Calculated properties

r2SCAN gives the Hf-Ru-Al compound HfRu2Al10 in Cmcm a DOS at E_F with SOC of 0.19 per eV per atom and a cohesive energy including spin-orbit coupling of 4.64 eV/atom.
r2SCAN gives the In-Ga-Sn compound In3Ga2Sn2 in C2/m a DOS at E_F with SOC of 0.39 per eV per atom.
r2SCAN gives the Y-Rh-Ir-Ga compound Y2RhIrGa in Imm2 a DOS at E_F with SOC of 0.48 per eV per atom.
r2SCAN predicts that the Ni-Pt-Cu compound Ni3PtCu in C2/m has a DOS at E_F with SOC of 0.93 per eV per atom and a cohesive energy including spin-orbit coupling of 4.52 eV/atom.
r2SCAN predicts that the calcium copper gold germanide Ca2Cu4AuGe3 in P-4m2 has a DOS at E_F with SOC of 0.36 per eV per atom.
r²SCAN+rVV10 predicts that the scandium tin telluride ScSnTe in P4/nmm has a DOS at E_F with SOC of 0.47 per eV per atom.
r²SCAN+rVV10 gives AgGeTeSe in P4mm a DOS at E_F with SOC of 0.36 per eV per atom.
r2SCAN predicts that the europium hafnium nitride EuHf2N3 in P-3m1 has a DOS at E_F with SOC of 0.28 per eV per atom.
r2SCAN gives Sr2Pd3PtGa4 in P-4m2 a DOS at E_F with SOC of 0.50 per eV per atom.
r2SCAN gives Zr4Sb2AsP in P-3m1 a DOS at E_F with SOC of 0.26 per eV per atom.
r2SCAN gives the titanium platinum oxide Ti3PtO in Cmcm a DOS at E_F with SOC of 0.71 per eV per atom and a cohesive energy including spin-orbit coupling of 6.00 eV/atom.
r2SCAN predicts that the sodium americium titanium oxide NaAmTiO4 in P2_1/m has a DOS at E_F with SOC of 0.21 per eV per atom.
r2SCAN gives Ni2RuPt3 in Cmmm a DOS at E_F with SOC of 1.11 per eV per atom and a cohesive energy including spin-orbit coupling of 5.16 eV/atom.
r2SCAN predicts that the titanium gold carbide Ti2AuC in Cmcm has a DOS at E_F with SOC of 0.67 per eV per atom.
r2SCAN gives the barium gold gallium nitride Ba6AuGa2N in P2_1/c a DOS at E_F with SOC of 0.40 per eV per atom.
r2SCAN predicts that the Ca-Au-In compound CaAu4In in Cmcm has a DOS at E_F with SOC of 0.31 per eV per atom.